First-principles data

| compound | symmetry | system | functional | remark | result | measured |
|---|---|---|---|---|---|---|
| CdPb$_2$Se$_4$Sn | P3m1 | lattice fixed to that of Pb$_2$CdZnSe$_4$ | HSE06 | - | calculated smallest direct gap 1.451 eV | - |
| scheelite LuNbO$_4$ | I4$_1$/a | - | PBEsol0 | - | calculated E$_{gap}$ 6.2 eV | - |
| C$_2$CrLa | Amm2 | - | PET-OMat-S (machine-learned potential) | - | formation energy from the elements -0.1 eV atom⁻¹ | - |
| InLiNiZr | P4$_2$22 | - | optB86b-vdW | - | density of states within about 0.4 eV of the Fermi energy 0.688 states/eV per atom | - |
| AuLuS$_3$Sn | Cmcm | - | PET-OMat-S (machine-learned potential) | - | G$_{VRH}$ 18.08 GPa; Young's modulus E in the Hill approximation 47.56 GPa; Hill-averaged Poisson ratio 0.315; v$_L$ (polycrystal) 3.163 km s⁻¹; transverse wave speed c$_T$ in a polycrystalline solid 1.643 km s⁻¹; Debye temperature from elastic constants 189.1 K | - |
| Cu$_9$ScY$_2$ | R$\bar{3}$m | - | SevenNet-0 (machine-learned potential) | - | wavenumber of the lowest-lying optical phonon at the Brillouin zone centre (negative if imaginary) 48.68 cm^-1 | - |
| Ag2S | Cmcm | - | TASK | - | calculated smallest direct gap 2.065 eV | Ag2S (P21/c): band gap 0.9 eV (300 K) |
| Zr3Bi2As | Cmcm | on the lattice of Zr3Bi2Sb | LDA | - | density of states within about 0.4 eV of the Fermi energy 0.624 states/eV per atom | - |
| ordered In$_{0.25}$Ga$_{0.75}$Sb$_{0.75}$As$_{0.25}$ | R3m | - | M05 | - | calculated E$_{gap}$ 1.1 eV | - |
| C$_{24}$H$_{16}$S$_2$ | P2$_1$/c | at a pressure of 1 GPa | DD-r2SCANH | - | calculated smallest direct gap 3.223 eV | - |
| FeO$_4$Rb$_3$ | I4/mmm | lattice fixed to that of K$_3$FeO$_4$ | LDA | - | magnetic moment 0.6 μB/atom | - |
| WNb2MoAs4 | Pmm2 | - | PBEsol | - | cell volume per atom 17 Å3/atom | - |
| Ga2Ge2Te7 | C2/m | - | PET-OMAD-S (machine-learned potential) | without LO-TO splitting | highest phonon wavenumber at q = 0 (without LO–TO splitting) 256 cm^-1 | - |
| SrSnO3 | Imma | +2.4% uniaxial strain along [010] | PBEsol | doubtful | directionally averaged hole effective mass (harmonic mean) 1.665 m_0 | - |
| Co6GaAl5 | Cmmm | - | PBEsol | without LO-TO splitting | highest phonon wavenumber at q = 0 (without LO–TO splitting) 407 cm^-1 | - |
| Br$_6$C$_6$ | P2$_1$/c | under biaxial strain of +0.75% in the (100) plane | r2SCAN+D3(BJ) | - | directionally averaged hole effective mass (harmonic mean) 2.062 m_0; strain energy per atom 0.131 meV atom⁻¹; avg. in-plane stress (+ = tension) 0.167 GPa | - |